Calculated properties

Crystal & Method & Remark & Result \\
\hline
TbAsO4(100) on HfS2(0001) & r²SCAN+rVV10 & - & work of separation per unit area 0.34 J/m^2; shortest film–substrate distance 2.93 angstrom; interface dipole 0.24 eV \\
ZnCl2(010) on InGaO3(10-10) & r²SCAN+rVV10 & - & work of separation per unit area 0.71 J/m^2; shortest film–substrate distance 1.92 angstrom; interface dipole 0.50 eV \\
Fm-3m Ac(111) on Pna21 BeSiN2(010) & r²SCAN+rVV10 & this method failed a lab check: work of separation & work of separation per unit area 2.31 J/m^2 \\
hexagonal CdSe(11-20) on Ca2ZnN2(001) & r²SCAN+rVV10 & - & work of separation per unit area 0.66 J/m^2; shortest film–substrate distance 2.32 angstrom; interface dipole 2.46 eV \\
Ni(001) on Si2N2O(110) (sinoite structure) & r²SCAN+rVV10 & this method failed its lab check & interface separation energy 2.30 J/m^2; metal–substrate work of adhesion W_a (not exceeding 2σ_metal) 2.30 J/m^2; contact angle 102 ° \\
P-4m2 Ga2AsP(100) [zincblende (110)] on Fm-3m BaSe(100) & r²SCAN+rVV10 & - & work of separation per unit area 0.40 J/m^2; shortest film–substrate distance 2.55 angstrom; interface dipole 1.50 eV \\
TiGe2(111) on TlBiS2(10-14) & r²SCAN+rVV10 & this method failed a lab check: work of separation & work of separation per unit area 0.68 J/m^2 \\
Fd-3m Ca2Nb2O7(110) on P21/m HfSe3(001) & r²SCAN+rVV10 & - & work of separation per unit area 0.28 J/m^2; shortest film–substrate distance 2.95 angstrom; interface dipole 0.37 eV \\
Y2GeO5(10-1) on Ag2SiS3(001) & r²SCAN+rVV10 & - & work of separation per unit area 0.74 J/m^2; shortest film–substrate distance 2.20 angstrom; interface dipole -0.28 eV \\
P63/mmc MoS2(0001) on Aem2 Bi2TeO5(100) & r²SCAN+rVV10 & - & work of separation per unit area 0.34 J/m^2; shortest film–substrate distance 3.19 angstrom; interface dipole 0.07 eV \\
NdZn(100) on Nb(100) & r²SCAN+rVV10 & - & work of separation per unit area 3.32 J/m^2; shortest film–substrate distance 2.59 angstrom; work function of NdZn minus that of Nb 0.40 eV \\
ScAl3(100) on YAg(100) & r²SCAN+rVV10 & - & work of separation per unit area 2.56 J/m^2; shortest film–substrate distance 2.84 angstrom; work function of ScAl3 minus that of YAg 1.02 eV \\
Te2O5(001) on In4Te3(100) & r²SCAN+rVV10 & - & work of separation per unit area 0.97 J/m^2; shortest film–substrate distance 2.09 angstrom; interface dipole 1.60 eV \\
YF3(111)/CuZn(110) interface & r²SCAN+rVV10 & this method failed a lab check: a work of adhesion's change between two substrates & interface separation energy 0.48 J/m^2; metal–substrate work of adhesion W_a (not exceeding 2σ_metal) 0.48 J/m^2; contact angle 135 ° \\
TiSi(001) on LaTaO4(011) & r²SCAN+rVV10 & this method failed a lab check: work of separation & work of separation per unit area 1.31 J/m^2 \\
MgTiO3(0001)/Ni(111) interface & r²SCAN+rVV10 & this method failed a lab check: a work of adhesion's change between two substrates & interface separation energy 0.91 J/m^2; metal–substrate work of adhesion W_a (not exceeding 2σ_metal) 0.91 J/m^2; contact angle 129 ° \\